Calculated properties

Task: estimate the r2SCAN on HSE06 geometries result for a zinc-for-yttrium substitution (ZnY) in bixbyite yttrium oxide (charge 0, spin 1/2, on the Y site with 6 O at a mean 2.28 Å, about C1 symmetry, nucleus: Y with 6 O at 2.25 to 2.29 Å, 2.26 Å from the atom with the most spin) (remark: a lower, rearranged state exists).
Answer: site spin magnetisation (Voronoi-cell integration) -0.013 electrons

Task: estimate the LDA on r2SCAN+rVV10 geometries result for a free-standing rock-salt (Fm-3m) ZnO(100) slab with 8 cation layers (2×2 supercell, 4 H₂O adsorbed on each surface per 36 Å² cell) (remark: not checked against measurements; sensitive to the arrangement of H).
Answer: abs. face-to-face vacuum-level offset 0.01 eV